{"compound": "Tm6Ni2Ge", "space_group": "Immm", "method": "r2SCAN", "ω_p,mid/ω_p,max (principal values)": 0.97, "planar-surface α_s [%]": 43, "visible light transmittance of a film 10 nm thick [%]": 27, "plasmonic quality factor −ε_1/ε_2 at 633 nm": 0.08, "reflectance R at λ = 633 nm [%]": 54, "reflectance difference between polarizations at 633 nm [points]": 12}
{"compound": "tetragonal BaLaSb", "space_group": "I4/mmm, no. 139", "method": "r2SCAN", "remark": "the magnetic order is undecided", "max. atomic moment [μB]": 0.37, "μ_0M_s [T]": 0.08, "spin polarization ratio at the Fermi energy (absolute value) [%]": 42, "E(lowest non-FM order) − E(FM) [meV per magnetic atom]": 1}